We ran r2SCAN+rVV10 on polar orthorhombic (Pca21) HfO2 with Eu on 18.8% of the cation sites and compensating vacancies on 4.69% of the O sites (stress-free, one quasi-random Hf26Eu6O61 cell, single domain, axis 1 the long one and 3 along the polarization as counted from fluorite) (remark: not checked against measurements; the polar phase is strongly distorted; a more distorted form of the stress-free polar phase is lower) and found that its piezoelectric coefficient d31 is 3.6 pm/V, its piezoelectric coefficient d32 is -1.6 pm/V, its piezoelectric coefficient d15 is 5.0 pm/V and its piezoelectric coefficient d24 is 9.0 pm/V. When wurtzite Zn0.67Mg0.33O doped with Sc (12.5% of cation sites), charge-compensated by cation vacancies (6.25% of cation sites) (stress-free, one quasi-random Zn23Mg16Sc6O48 cell, single domain) is calculated with DFT (LDA) (remark: the same calculation in r2SCAN+rVV10 missed its lab check; uncertain, as one strain is very soft), the piezoelectric coefficient d31 is -111.3 pm/V and the piezoelectric coefficient d15 is -7.2 pm/V.